Computed values

| Formula | Space group | Functional | Remark | Highest Γ-point phonon frequency [cm-1] |
|---|---|---|---|---|
| orthorhombic TaW3Nb2 | Cmm2 | DFT-PBEsol | without LO-TO splitting | 221 |